## sinoite (disilicon dinitride oxide), N vacancy, ground-state structure at each charge state q
HSE results
remark: the same atoms are lower as another defect; the supercell may bias an open shell's anisotropy; it may have changed its form; not checked against measurements
defect level E(0/-1) − E_v, (001) biaxial strain of -2%: 4.274 eV

## baddeleyite (zirconium oxide), complex of an O self-interstitial and Si replacing Zr, ground-state structure at each charge state q
HSE results
remark: the supercell may bias an open shell's anisotropy; it may have changed its form; not checked against measurements
defect level E(+1/0) − E_v, (001) biaxial strain of -2%: 1.546 eV

## CuAu-I ordered In0.5Ga0.5As [P-4m2], In vacancy, alloy with ordered site occupancies, energetically preferred defect structure taken separately for each charge
HSE results
remark: it may have changed its form; not checked against measurements
defect level E(0/-1) − E_v, (001) biaxial strain of -2%: 0.174 eV
defect level E(0/-1) − E_v, (001) biaxial strain of +2%: 0.218 eV

## indium gallium zinc oxide [P2/m], complex of Li replacing Zn and F replacing O, chemically ordered cations, lowest-energy relaxed structure in each charge state
HSE results
remark: the supercell may bias an open shell's anisotropy; a charge isn't stable at this strain; not checked against measurements
defect level E(+2/+1) − E_v, (001) biaxial strain of -2%: 0.237 eV
defect level E(+2/+1) − E_v, (001) biaxial strain of +2%: -0.054 eV